Simulation summary

With DFT-r2SCAN, we obtain for a N dopant on an O site (N_O) (site 2 of 3) in orthorhombic Ca1 Mg3 O4 (Pmmm, no. 47) (substitution level 1/16) a net spin magnetization integrated over the cell of 1 μB and a highest spin moment of any atom of 0.688 μB.